## LaZrF7 in P21
r2SCAN+rVV10 results
formation energy from the elements: -4.23 eV/atom

## tetragonal Cu4TiTe4 in P-42m
r2SCAN meta-GGA results
formation energy from the elements: -0.33 eV/atom

## orthorhombic BaCuScSe3 in Cmcm
DFT (PBE) results
formation energy from the elements: -1.50 eV/atom

## orthorhombic lithium aluminum disulfide (LiAlS2) in Pmc21
HSEsol results
formation energy from the elements: -1.42 eV/atom

## tetragonal Mn3GaH in P4mm
r2SCAN meta-GGA results
formation energy from the elements: -0.17 eV/atom

## orthorhombic ScOs3B4 in Cmcm
r2SCAN meta-GGA results
formation energy from the elements: -0.50 eV/atom

## BaCu6As2 in P4/mmm
r2SCAN+rVV10 results
formation energy from the elements: -0.33 eV/atom

## tetragonal InOsTcO6 in P-421m
r2SCAN meta-GGA results
formation energy from the elements: -1.48 eV/atom